[HSEsol] CuInSn2 in P4/mmm, (110) surface, 11.3 Å film (remark: doubtful: it includes the strain energy of another functional's geometry): surface energy = 0.48 J/m²
[PET-OMat-S (machine-learned potential)] In₆Pd₄Sr in I-42m, #121: formation energy = -0.51 eV per atom
[MACE-MPA-0 (machine-learned potential)] SrPtO3 in Cmcm, (110) surface, 12.2 Å film: surface energy = 1.24 J/m²
[PBEsol] scheelite-type ScVO4 in I41/a, (001) surface, 7.9 Å film: ionization potential = 7.78 eV
[HSE06] CrIr₅ (010) in Cmmm, #65, film thickness 22.7 Å: net magnetic moment = 0.18 μB per atom
[SOGGA] Lu₄NO₃ in Pm-3m, #221: density of states within about 0.4 eV of the Fermi level = 0.309 states/eV per atom
[PBEsol] U2PN2 in P-3m1, (10-11) surface, 5.8 Å film: work function = 2.27 eV
[HSE06] Ca₂Ga₃Ir₄Zn in P-4m2, #115, Al-for-Ga substitution (Al_Ga) (5-fold site), 6.67% Al-doped: density of states within about 0.4 eV of the Fermi level = 0.281 states/eV per atom
[r²SCAN+rVV10] WMo3STe7 in P1, Bi substituting for Te (site 7 of 7), 1 in 28: net spin moment of the cell = 1 μB, largest spin moment on one atom = 0.388 μB
[r2SCAN] CaCoH₆Na in F-43m, #216, neutral Ca vacancy (V_Ca), cell size N_atoms = 36: net spin moment of the cell = 2 μB, largest spin moment on one atom = 0.577 μB
[HSE06] antifluorite ORb₂ in Fm-3m, #225: calculated band gap = 2.64 eV
[r2SCAN] NbS₈Sn₃, neutral Sn vacancy (V_Sn) (site 2 of 2) in a sheet, 36 atoms per supercell, pure elements as reference: formation energy = 4.34 eV
[PBEsol] CuGa₅O₈ in F-43m, #216: density of states within about 0.4 eV of the Fermi level = 0.446 states/eV per atom, spin polarisation near the Fermi level = -14.17 %, largest spin moment on one atom = 0.112 μB
[PBEsol] Rh₂Y₃Zn₃ in P-62m, #189: volume = 19.7 Å³ per atom
[r2SCAN] N₇Sc₄Y₃ in Immm, #71, neutral Y vacancy (V_Y) (site 2 of 2), cell size N_atoms = 28 (remark: doubtful: the moment doesn't fit the electron count, so bands are partly filled on this k-mesh): net spin moment of the cell = 2.354 μB, largest spin moment on one atom = 0.477 μB
[PET-OMAD-S (machine-learned potential)] SbSc₂Te (110) in P4/mmm, #123, film thickness 8.7 Å: surface energy = 0.55 J/m²
[r²SCAN+D3(BJ)-ATM] P₄Sr in P2₁/c, #14, neutral P vacancy (V_P) (4-fold site), 30-atom host supercell, P-rich regime (remark: doubtful: it includes the strain energy of another functional's geometry): formation energy = 1.44 eV
[PBEsol] La3NiAlS7 in P63 (remark: not the ground state; doubtful): calculated widest gap near the Fermi level = 0.761 eV
[SG4] Cu₅Mg (100) in C2/m, #12, film thickness 15.5 Å (remark: doubtful: it includes the strain energy of another functional's geometry): surface energy = 1.84 J/m²
[HSE06] Rh₃Sb₄Sr₂ in Fmmm, #69 (remark: doubtful: it includes the strain energy of another functional's geometry): formation energy = -0.77 eV per atom
[SevenNet-0 (machine-learned potential)] Al₃Cu₂Fe₄Ga₃ in I4/mmm, #139 (remark: doubtful: it relaxed to a cell whose proportions differ from the given one's by over 8%): formation energy = -0.22 eV per atom
[PBEsol] Hf2Cr3Si in P63/mmc, Y substituting for Hf, 8.33% Y: density of states within about 0.4 eV of the Fermi level = 0.920 states/eV per atom
[MS-B86bl] Co₅Pd in P4/mmm, #123: density of states within about 0.2 eV of the Fermi level = 0.732 states/eV per atom, spin polarisation near the Fermi level = -59.93 %, largest spin moment on one atom = 1.903 μB
[PBEsol] In₂Pt₉W in P4/mmm, #123: formation energy = -0.37 eV per atom
[r²SCAN+rVV10] ScSiZr (100) in P4/nmm, #129, film thickness 12.0 Å: surface energy = 1.81 J/m²
[HSE06] SrYAuSe3 in P21/m, (010) surface, 6.1 Å film: electron affinity = 3.08 eV
[PBEsol] Ca₂Cl₂NiO₁₀Te₄ in P-1, #2, neutral Cl interstitial (Clᵢ), cell size N_atoms = 38: net spin moment of the cell = 3 μB, largest spin moment on one atom = 1.451 μB
[SCAN] ilmenite-type GeO₃Zn, Au-for-Zn substitution (Au_Zn), 1 of 8 replaced (remark: doubtful): calculated widest gap near the Fermi level = 0.856 eV
[HISS] TiNiSb in F-43m, (110) surface, 12.5 Å film: work function = 4.57 eV
[HSE06] CoPt₃, (111) thin film, around 11 Å in thickness: calculated band gap = 0.00 eV
[HSE06] zircon-type HoO₄P (110), film thickness 7.3 Å (remark: doubtful): electron affinity = 3.89 eV
[HSE06] β-C₂CdO₄, P-for-C substitution (P_C), 1 of 8 replaced: lattice constant a = 5.905 Å, lattice constant b = 5.494 Å, lattice constant c = 6.438 Å, mean distance from the doped site to its 2 nearest neighbours = 1.494 Å, change in volume per atom = 1.452 %